DFT results

gas-phase reaction LaF → La + F
functional: a collision-limit estimate on ωB97M(2)//PBE0-D3(BJ)
remark: not checked against measurements; spin-orbit coupling is treated only roughly; a ground state's spin is unsure
upper limit of log10 k∞ (k∞ in s⁻¹) at 200 °C: -56.6
upper limit of log10 k∞ (k∞ in s⁻¹) at 300 °C: -44.0
upper limit of log10 k∞ (k∞ in s⁻¹) at 400 °C: -35.2

the gas-phase reaction AlCl(NMe2)2 → AlCl(NMe2) + NMe2
functional: a collision-limit estimate on r²SCAN-D4//PBE0-D3(BJ)
remark: not checked against measurements
upper limit of log10 k∞ (k∞ in s⁻¹) at 200 °C: -18.4
upper limit of log10 k∞ (k∞ in s⁻¹) at 300 °C: -11.7
upper limit of log10 k∞ (k∞ in s⁻¹) at 400 °C: -7.1

gas-phase reaction BCl2(NEtMe) → BCl(NEtMe) + Cl
functional: a collision-limit estimate on r²SCAN-D4//PBE0-D3(BJ)
remark: not checked against measurements
upper limit of log10 k∞ (k∞ in s⁻¹) at 200 °C: -36.3
upper limit of log10 k∞ (k∞ in s⁻¹) at 300 °C: -26.9
upper limit of log10 k∞ (k∞ in s⁻¹) at 400 °C: -20.4

the gas-phase reaction [GaFCl2]2 → 2 GaFCl2
functional: a collision-limit estimate on ωB97M-V//PBE0-D3(BJ)
remark: not checked against measurements
upper limit of log10 k∞ (k∞ in s⁻¹) at 200 °C: 2.0
upper limit of log10 k∞ (k∞ in s⁻¹) at 300 °C: 5.1
upper limit of log10 k∞ (k∞ in s⁻¹) at 400 °C: 7.2

gas-phase reaction Te(OH)2 → Te(OH) + OH
functional: a collision-limit estimate on r²SCAN-D4//PBE0-D3(BJ)
remark: not checked against measurements
upper limit of log10 k∞ (k∞ in s⁻¹) at 200 °C: -12.9
upper limit of log10 k∞ (k∞ in s⁻¹) at 300 °C: -7.6
upper limit of log10 k∞ (k∞ in s⁻¹) at 400 °C: -3.8

the gas-phase reaction GeMe2(NH2)2 → GeMe2(NH2) + NH2
functional: a collision-limit estimate on CCSD(T)//PBE0-D3(BJ)
remark: not checked against measurements
upper limit of log10 k∞ (k∞ in s⁻¹) at 200 °C: -21.9
upper limit of log10 k∞ (k∞ in s⁻¹) at 300 °C: -14.9
upper limit of log10 k∞ (k∞ in s⁻¹) at 400 °C: -9.9

the gas-phase reaction Mg(thd)2 → Mg(thd) + thd, thd: 2,2,6,6-tetramethyl-3,5-heptanedionato
functional: a collision-limit estimate on PBE0-D3(BJ)
remark: not checked against measurements
upper limit of log10 k∞ (k∞ in s⁻¹) at 200 °C: -35.1
upper limit of log10 k∞ (k∞ in s⁻¹) at 300 °C: -25.1
upper limit of log10 k∞ (k∞ in s⁻¹) at 400 °C: -18.0

gas-phase reaction SiMe2Cl2 → SiMe2Cl + Cl
functional: a collision-limit estimate on CCSD(T)//PBE0-D3(BJ)
remark: not checked against measurements
upper limit of log10 k∞ (k∞ in s⁻¹) at 200 °C: -35.0
upper limit of log10 k∞ (k∞ in s⁻¹) at 300 °C: -25.9
upper limit of log10 k∞ (k∞ in s⁻¹) at 400 °C: -19.5

gas-phase reaction [Ga(CF3)3]2 → 2 Ga(CF3)3
functional: a collision-limit estimate on ωB97M(2)//PBE0-D3(BJ)
remark: not checked against measurements; the dimer is a loose pair
upper limit of log10 k∞ (k∞ in s⁻¹) at 200 °C: 10.0
upper limit of log10 k∞ (k∞ in s⁻¹) at 300 °C: 11.7
upper limit of log10 k∞ (k∞ in s⁻¹) at 400 °C: 13.0

gas-phase reaction PH2(SiMe3) → PH2 + SiMe3
functional: a collision-limit estimate on PBE0-D3(BJ)
remark: not checked against measurements
upper limit of log10 k∞ (k∞ in s⁻¹) at 200 °C: -15.8
upper limit of log10 k∞ (k∞ in s⁻¹) at 300 °C: -9.9
upper limit of log10 k∞ (k∞ in s⁻¹) at 400 °C: -5.8

gas-phase reaction [AlMe2F]2 → 2 AlMe2F
functional: a collision-limit estimate on PBE0-D3(BJ)
remark: not checked against measurements
upper limit of log10 k∞ (k∞ in s⁻¹) at 200 °C: 0.8
upper limit of log10 k∞ (k∞ in s⁻¹) at 300 °C: 4.2
upper limit of log10 k∞ (k∞ in s⁻¹) at 400 °C: 6.6

gas-phase reaction SiCl3(NEtMe) → SiCl2(NEtMe) + Cl
functional: a collision-limit estimate on PBE0-D3(BJ)
remark: not checked against measurements
upper limit of log10 k∞ (k∞ in s⁻¹) at 200 °C: -32.3
upper limit of log10 k∞ (k∞ in s⁻¹) at 300 °C: -23.6
upper limit of log10 k∞ (k∞ in s⁻¹) at 400 °C: -17.6

gas-phase reaction [Sc(SMe)3]2 → 2 Sc(SMe)3
functional: a collision-limit estimate on r²SCAN-D4//PBE0-D3(BJ)
remark: not checked against measurements
upper limit of log10 k∞ (k∞ in s⁻¹) at 200 °C: -6.8
upper limit of log10 k∞ (k∞ in s⁻¹) at 300 °C: -1.9
upper limit of log10 k∞ (k∞ in s⁻¹) at 400 °C: 1.5

gas-phase reaction Ir(EtCp)(CO)2 → Ir(EtCp)(CO) + CO
functional: a collision-limit estimate on ωB97M(2)//PBE0-D3(BJ)
remark: not checked against measurements; a ground state's spin is unsure
upper limit of log10 k∞ (k∞ in s⁻¹) at 200 °C: -13.8
upper limit of log10 k∞ (k∞ in s⁻¹) at 300 °C: -8.1
upper limit of log10 k∞ (k∞ in s⁻¹) at 400 °C: -4.1

the gas-phase reaction NiCl2(NCMe) → NiCl2 + MeCN, NCMe: acetonitrile
functional: a collision-limit estimate on ωB97M(2)//PBE0-D3(BJ)
remark: not checked against measurements
upper limit of log10 k∞ (k∞ in s⁻¹) at 200 °C: 5.4
upper limit of log10 k∞ (k∞ in s⁻¹) at 300 °C: 7.1
upper limit of log10 k∞ (k∞ in s⁻¹) at 400 °C: 8.3

gas-phase reaction Ca(tfac)2 → Ca(tfac) + tfac, tfac: trifluoroacetylacetonato
functional: a collision-limit estimate on ωB97M(2)//PBE0-D3(BJ)
remark: not checked against measurements
upper limit of log10 k∞ (k∞ in s⁻¹) at 200 °C: -37.5
upper limit of log10 k∞ (k∞ in s⁻¹) at 300 °C: -27.3
upper limit of log10 k∞ (k∞ in s⁻¹) at 400 °C: -20.2

gas-phase reaction SnMe3(OH) → SnMe2(OH) + Me
functional: a collision-limit estimate on PBE0-D3(BJ)
remark: not checked against measurements
upper limit of log10 k∞ (k∞ in s⁻¹) at 200 °C: -12.4
upper limit of log10 k∞ (k∞ in s⁻¹) at 300 °C: -7.1
upper limit of log10 k∞ (k∞ in s⁻¹) at 400 °C: -3.3

gas-phase reaction ZnMe(SiH3) → ZnMe + SiH3
functional: a collision-limit estimate on ωB97M(2)//PBE0-D3(BJ)
remark: not checked against measurements
upper limit of log10 k∞ (k∞ in s⁻¹) at 200 °C: -15.0
upper limit of log10 k∞ (k∞ in s⁻¹) at 300 °C: -9.3
upper limit of log10 k∞ (k∞ in s⁻¹) at 400 °C: -5.4

gas-phase reaction AlH3(NCMe) → AlH3 + MeCN, NCMe: acetonitrile
functional: a collision-limit estimate on PBE0-D3(BJ)
remark: not checked against measurements
upper limit of log10 k∞ (k∞ in s⁻¹) at 200 °C: 6.5
upper limit of log10 k∞ (k∞ in s⁻¹) at 300 °C: 8.3
upper limit of log10 k∞ (k∞ in s⁻¹) at 400 °C: 9.5

gas-phase reaction Mn(dmamp)2 → Mn(dmamp) + dmamp, dmamp: 1-dimethylamino-2-methyl-2-propoxo
functional: a collision-limit estimate on r²SCAN-D4//PBE0-D3(BJ)
remark: not checked against measurements; the functionals disagree widely
upper limit of log10 k∞ (k∞ in s⁻¹) at 200 °C: -21.1
upper limit of log10 k∞ (k∞ in s⁻¹) at 300 °C: -13.6
upper limit of log10 k∞ (k∞ in s⁻¹) at 400 °C: -8.3

gas-phase reaction MgMe2 → MgMe + Me
functional: a collision-limit estimate on CCSD(T)//PBE0-D3(BJ)
remark: not checked against measurements
upper limit of log10 k∞ (k∞ in s⁻¹) at 200 °C: -12.3
upper limit of log10 k∞ (k∞ in s⁻¹) at 300 °C: -7.2
upper limit of log10 k∞ (k∞ in s⁻¹) at 400 °C: -3.5

the gas-phase reaction Co(CO)2(NO)(PEt3) → Co(CO)2(NO) + PEt3
functional: a collision-limit estimate on PBE0-D3(BJ)
remark: not checked against measurements; the functionals disagree widely
upper limit of log10 k∞ (k∞ in s⁻¹) at 200 °C: -0.5
upper limit of log10 k∞ (k∞ in s⁻¹) at 300 °C: 3.2
upper limit of log10 k∞ (k∞ in s⁻¹) at 400 °C: 5.7

gas-phase reaction RuCl3 → RuCl2 + Cl
functional: a collision-limit estimate on ωB97M-V//PBE0-D3(BJ)
remark: not checked against measurements; spin-orbit coupling is treated only roughly
upper limit of log10 k∞ (k∞ in s⁻¹) at 200 °C: -10.0
upper limit of log10 k∞ (k∞ in s⁻¹) at 300 °C: -5.6
upper limit of log10 k∞ (k∞ in s⁻¹) at 400 °C: -2.5

gas-phase reaction AlBr2 → AlBr + Br
functional: a collision-limit estimate on PBE0-D3(BJ)
remark: not checked against measurements
upper limit of log10 k∞ (k∞ in s⁻¹) at 200 °C: -11.6
upper limit of log10 k∞ (k∞ in s⁻¹) at 300 °C: -7.0
upper limit of log10 k∞ (k∞ in s⁻¹) at 400 °C: -3.7